Calculated properties

formula & case & method & remark & result \\
\hline
a-GaZnO (Ga:Zn = 1:2) & O atom (bonded to 4 Zn; 3.73 Å from the defect) at an O vacancy holding one H (charge -1; as H on metal; the missing O was bonded to 2 Ga and 1 Zn; nearest metals Zn at 1.6 Å, Ga at 1.8 Å, Zn at 3.0 Å, Ga at 3.2 Å and Zn at 3.3 Å) & HSE06 on r2SCAN geometries & such values missed their lab check; a learned potential made the glass; metals trap two of the electrons, and in HSE06 such forms are almost never as stable as charge +1 & C_Q (e²qQ/h) of ¹⁷O -2.00 MHz \\
amorphous Ga2O3 & O atom (bonded to 4 Ga; to 3 Ga without the defect; 3.13 Å from the defect) at an O vacancy holding two H (charge 0; as two H on metals; the missing O was bonded to 3 Ga; nearest metals Ga at 1.8 Å, Ga at 1.8 Å, Ga at 2.5 Å, Ga at 3.1 Å and Ga at 3.5 Å) & LAK on r2SCAN geometries & such values missed their lab check; a learned potential made the glass; the sign means little, as η is near 1 & C_Q (e²qQ/h) of ¹⁷O -2.20 MHz \\
low-density amorphous InGaZnO$_{4}$ (5.24 g/cm³) & O atom (neighbours Zn at 1.81 Å (which has 3 O), Ga at 1.83 Å (4 O), In at 2.10 Å (4 O); 3.99 Å from the defect) at an O vacancy holding one H (charge +1; as H on metal; the missing O was bonded to 2 In and 1 Ga; nearest metals In at 2.0 Å, Ga at 2.0 Å, In at 2.1 Å, Ga at 3.0 Å and In at 3.5 Å) & LAK on r2SCAN geometries & such values missed their lab check; a learned potential made the glass & C_Q (e²qQ/h) of ¹⁷O 5.34 MHz; asymmetry η$_{Q}$ of the quadrupole coupling tensor 0.13 \\
In-Ga-Zn oxide (amorphous, 3:2:1 metal atomic ratio) & O atom (bonded to 3 In and 1 Zn; 3.04 Å from the defect) at interstitial H (charge +1; as a hydroxyl; nearest metals In at 2.4 Å, In at 2.6 Å, Ga at 2.6 Å, Ga at 2.6 Å and Zn at 2.7 Å) & HSE06 on r2SCAN geometries & such values missed their lab check; a learned potential made the glass & C_Q (e²qQ/h) of ¹⁷O 1.97 MHz \\
In-Ga-Zn oxide (amorphous, 2:2:1 metal atomic ratio) & O atom (bonded to 1 In and 2 Ga at 1.79 to 2.20 Å), quenched sample no. 1, free of defects & r²SCAN & such values missed their lab check; a learned potential made the glass & C_Q (e²qQ/h) of ¹⁷O 4.97 MHz; asymmetry η$_{Q}$ of the quadrupole coupling tensor 0.49 \\
In-Ga-Zn oxide (amorphous, 2:1:2 metal atomic ratio) & O atom (bonded to 2 In and 2 Zn; 2.85 Å from the defect) at an O vacancy holding two H (charge 0; as two H on metals; the missing O was bonded to 2 In, 1 Ga and 1 Zn; nearest metals Zn at 1.9 Å, In at 2.2 Å, Ga at 2.3 Å, In at 2.6 Å and Zn at 3.1 Å) & r²SCAN & such values missed their lab check; a learned potential made the glass; includes a lasting rearrangement of the glass & C_Q (e²qQ/h) of ¹⁷O -1.41 MHz; asymmetry η$_{Q}$ of the quadrupole coupling tensor 0.75 \\
In-Ga-Zn oxide (amorphous, 1:1:2 metal atomic ratio) & O atom (bonded to 1 In, 1 Ga and 1 Zn; 3.87 Å from the defect) at an O vacancy (charge 0; the missing O was bonded to 2 Ga and 1 Zn; nearest metals Ga at 1.6 Å, Ga at 1.6 Å, Zn at 2.4 Å, Zn at 3.2 Å and Zn at 3.6 Å) & HSE06 on r2SCAN geometries & such values missed their lab check; a learned potential made the glass & C_Q (e²qQ/h) of ¹⁷O 3.74 MHz \\
In-Ga-Zn oxide (amorphous, 2:1:3 metal atomic ratio) & O atom (bonded to 3 In and 1 Zn at 2.09 to 2.26 Å), quenched sample no. 2, free of defects & LAK on r2SCAN geometries & such values missed their lab check; a learned potential made the glass & C_Q (e²qQ/h) of ¹⁷O 3.32 MHz \\
amorphous In-Ga-Zn oxide (In:Ga:Zn = 1:1:4) & O atom (bonded to 1 In and 3 Zn; 3.74 Å from the defect) at interstitial H (charge -1; as H on metal; nearest metals Zn at 1.7 Å, Zn at 1.8 Å, Zn at 2.2 Å, Zn at 2.7 Å and Zn at 2.9 Å) & r²SCAN & such values missed their lab check; a learned potential made the glass; usually not the lowest form at this charge; the sign means little, as η is near 1 & C_Q (e²qQ/h) of ¹⁷O 1.87 MHz; asymmetry η$_{Q}$ of the quadrupole coupling tensor 0.97 \\
In-Ga-Zn oxide (amorphous, 3:1:2 metal atomic ratio) & O atom (bonded to 2 In and 2 Zn; to 1 In and 2 Zn without the defect; 2.97 Å from the defect) at an O vacancy (charge 0; the missing O was bonded to 1 In, 1 Ga and 2 Zn; nearest metals Ga at 1.7 Å, Zn at 1.8 Å, Zn at 1.9 Å, In at 2.6 Å and Ga at 3.3 Å) & r²SCAN & such values missed their lab check; a learned potential made the glass; the sign means little, as η is near 1 & C_Q (e²qQ/h) of ¹⁷O 3.87 MHz; asymmetry η$_{Q}$ of the quadrupole coupling tensor 0.93 \\
amorphous In-Ga-Zn oxide (In:Ga:Zn = 1:3:2) & O atom (bonded to 1 In and 2 Ga; 3.97 Å from the defect) at an O vacancy (charge +2; the missing O was bonded to 2 In, 1 Ga and 1 Zn; nearest metals In at 2.1 Å, Ga at 2.2 Å, Zn at 2.5 Å, Zn at 3.6 Å and In at 3.6 Å) & r²SCAN & such values missed their lab check; a learned potential made the glass & C_Q (e²qQ/h) of ¹⁷O 5.90 MHz; asymmetry η$_{Q}$ of the quadrupole coupling tensor 0.42 \\
a-InGaO (In:Ga = 3:1) & O atom (bonded to 3 In and 1 Ga; to 3 In without the defect; 3.38 Å from the defect) at an O vacancy (charge +2; the missing O was bonded to 3 In and 1 Ga; nearest metals Ga at 1.9 Å, In at 2.3 Å, In at 2.5 Å, In at 2.5 Å and In at 3.4 Å) & r²SCAN & such values missed their lab check; a learned potential made the glass; includes a lasting rearrangement of the glass & C_Q (e²qQ/h) of ¹⁷O -1.93 MHz; asymmetry η$_{Q}$ of the quadrupole coupling tensor 0.39 \\
amorphous In-Ga-Zn oxide (In:Ga:Zn = 2:1:1) & O atom (bonded to 3 In and 1 Zn; 3.18 Å from the defect) at an O vacancy (charge +2; the missing O was bonded to 3 In and 1 Zn; nearest metals In at 2.2 Å, In at 2.6 Å, Zn at 2.7 Å, In at 2.7 Å and In at 3.3 Å) & LAK on r2SCAN geometries & such values missed their lab check; a learned potential made the glass; includes a lasting rearrangement of the glass & C_Q (e²qQ/h) of ¹⁷O 2.64 MHz \\
In-Ga-Zn oxide (amorphous, 2:3:1 metal atomic ratio) & O atom (bonded to 3 In and 1 Ga; 3.12 Å from the defect) at interstitial H (charge +1; as a hydroxyl; nearest metals In at 2.7 Å, In at 2.8 Å, In at 2.9 Å, In at 2.9 Å and In at 3.0 Å) & HSE06 on r2SCAN geometries & such values missed their lab check; a learned potential made the glass & C_Q (e²qQ/h) of ¹⁷O 2.60 MHz \\
a-InGaO (In:Ga = 1:2) & O atom (bonded to 1 In and 2 Ga; to 3 Ga without the defect; 3.78 Å from the defect) at an O vacancy (charge 0; the missing O was bonded to 4 Ga; nearest metals Ga at 1.8 Å, Ga at 2.1 Å, Ga at 2.3 Å, Ga at 2.3 Å and Ga at 3.2 Å) & r²SCAN & such values missed their lab check; a learned potential made the glass & C_Q (e²qQ/h) of ¹⁷O 5.95 MHz; asymmetry η$_{Q}$ of the quadrupole coupling tensor 0.19 \\
a-InGaO (In:Ga = 2:1) & O atom (bonded to 2 In and 1 Ga; 3.65 Å from the defect) at an O vacancy (charge +2; the missing O was bonded to 1 In and 2 Ga; nearest metals Ga at 2.3 Å, Ga at 2.4 Å, In at 2.4 Å, Ga at 3.1 Å and Ga at 3.1 Å) & HSE06 on r2SCAN geometries & such values missed their lab check; a learned potential made the glass; the structure isn't a minimum in HSE06; includes a lasting rearrangement of the glass; the sign means little, as η is near 1 & C_Q (e²qQ/h) of ¹⁷O -5.13 MHz \\